Q: What does transition-state theory on RPBE//r2SCAN+rVV10 give for the reaction Si2H6(g) + Cl* → SiH3* + SiH3Cl(g) (exchange with a surface group; the two bonds swap partners) at a surface Ge atom next to Ge on Si(001)-2x1:Cl (2.36 nm² surface cell) (remark: not checked against measurements)?
A: The lg(r/s⁻¹) per free surface site, gas → TS, 1 Torr, 400 °C is -21.7, the lg(r/s⁻¹) per free surface site, gas → TS, 1 Torr, 600 °C is -16.3, the lg(r/s⁻¹) per free surface site, gas → TS, 1 Torr, 800 °C is -12.9 and the lg(r/s⁻¹) per free surface site, gas → TS, 1 Torr, 1000 °C is -10.5.